Task: estimate the PET-OMat-S (machine-learned potential) result for CaZr2Pt2 (I4/mmm).
Answer: formation enthalpy -0.84 eV/atom

Q: What does DFT (r2SCAN) give for hexagonal Hf2SiN (P6_3/mmc)?
A: The cell length a is 3.202 Å, the c is 13.29 Å, the ρ is 11.23 g/cm3 and the mean distance to the closest neighbouring atom is 2.375 Å.

Task: estimate the HSE03 result for LaMn2Ge2N (Cmmm) (+1% biaxial strain in the (001) plane).
Answer: density of electronic states g(E) within roughly 0.4 eV on either side of the Fermi level 0.417 states/eV per atom, maximum spin magnetic moment on a single atom 3.834 Bohr magnetons, strain energy per atom 1.751 meV per atom and mean in-plane stress σ∥ (positive = tensile) 1.596 GPa

Q: What does LMBJ give for tetragonal BeZnGe2N4 (I-4)?
A: The calculated lowest direct bandgap is 3.442 eV.

Task: estimate the SCAN result for orthorhombic AgAl3 (Pmmm).
Answer: volume per atom 16.3 A^3/atom

Task: estimate the hybrid DFT (HSE06) result for orthorhombic Ti5Cr (Cmmm).
Answer: formation enthalpy 0.19 eV/atom

Q: What does DFT (r2SCAN) give for orthorhombic RuPdCuGa (Pmmm)?
A: The formation enthalpy is -0.22 eV/atom.

Q: What does LAK give for tetragonal AuAgCu2 (P4/mmm)?
A: The density of electronic states g(E) within roughly 0.2 eV on either side of the Fermi level is 0.266 states/eV per atom and the mean Fermi speed is 9.340 10⁵ m/s.

Q: What does DFT (PBEsol) give for BaPdBiO6 (P312) (remark: without LO-TO splitting)?
A: The highest phonon wavenumber at q = 0 (without LO–TO splitting) is 592 cm⁻¹.

Q: What does optB86b-vdW give for trigonal LaCuS2 (P3m1) (+1.5% [0001]/[1-100] shear strain)?
A: The calculated Eg is 1.73 eV.

Task: estimate the r2SCAN+rVV10 result for orthorhombic Co4Al2InGe (Pmmm).
Answer: net magnetic moment μ 0.28 μB/atom

Q: What does DFT (r2SCAN) give for MnCdZnO3 (P-3m1) (on the lattice of MgCdZnO3)?
A: The lowest optical phonon frequency at Γ (imaginary shown as negative) is 58.02 cm⁻¹.